DFT results

C54 TiSi2 with Sb substituted on Si sites at the (113) twin boundary (substituting for Si 2.1 Å from the boundary plane, one solute atom per 0.72 nm², with a the shortest axis and c the longest) was studied in r2SCAN (remark: not checked against measurements), where its solute binding energy relative to a substitutional site in bulk TiSi2, negative if bound equals -0.23 eV.